Calculated properties

HSE06 hybrid DFT predicts that a (10-10)-oriented surface of Cu₄Zn₃Al₂ [P-3m1] (t_film = 14.3 Å) (remark: doubtful: the cells may differ in a second way, such as a distortion that only some of them made, so their differences needn't come from the stated change) has a work function of 4.27 eV.
r2SCAN meta-GGA gives a (100)-oriented surface of MgLaCuGa₂ [I-4m2] (t_film = 6.4 Å) a work function of 3.51 eV.
HSE06 hybrid DFT predicts that a (10-10)-oriented surface of TaAl [P6₃/mmc] (t_film = 12.6 Å) has a work function of 4.42 eV.
vdW-DF-cx gives the (100) surface of LaPdGeN [P4/nmm] (5.9 Å film) a work function of 2.86 eV.
HSE06 hybrid DFT predicts that a (110)-oriented surface of SrYO [C2/m] (t_film = 7.8 Å) has a work function of 2.53 eV.
HSE12 gives a (101)-oriented surface of Sc₂HfRu₃ [P4/mmm] (t_film = 12.1 Å) a work function of 3.44 eV.
TM predicts that a (001) film of Ti2As (about 14 Å thick, with V for the outermost Ti) has a work function of 3.56 eV.
r²SCAN+D3(BJ)-ATM predicts that a (101)-oriented surface of Ca₄ZrPd₅ [P4/mmm] (t_film = 10.1 Å) has a work function of 3.45 eV.
HSE06 hybrid DFT gives a (110)-oriented surface of Sc₅CoAg₄ [P4/mmm] (t_film = 4.6 Å) a work function of 3.53 eV.
r²SCAN+SOC gives a (110)-oriented surface of Bi₂Pd [Fm-3m] (t_film = 7.2 Å) a work function of 4.18 eV.
HSE12 predicts that a (100) film of BaMg2Ge2 (about 9 Å thick, with Al for the outermost Mg) (remark: doubtful: this k-mesh is coarse for a metal) has a work function of 3.21 eV.
HSE06 hybrid DFT gives a 2D sheet of 1T-chromium ditelluride (thickness of 2 layers) (remark: doubtful: this k-mesh is coarse for a metal) a work function of 5.66 eV.
r²SCAN+D3(BJ) predicts that a 2D sheet of LuHCl [R-3m] (thickness of 3 layers) (remark: doubtful) has a work function of 3.04 eV.
DFT (PBEsol) predicts that a (110)-oriented surface of Hf₃Cr₂N₅ [I4/mmm] (t_film = 8.8 Å) has a work function of 2.90 eV.
DFT-LDA predicts that the (110) surface of MgNiSi [Pnma] (10.1 Å film) has a work function of 4.44 eV.
r2SCAN meta-GGA predicts that a (110)-oriented surface of Co₂Ni₃ [I4/mmm] (t_film = 3.4 Å) has a work function of 4.76 eV.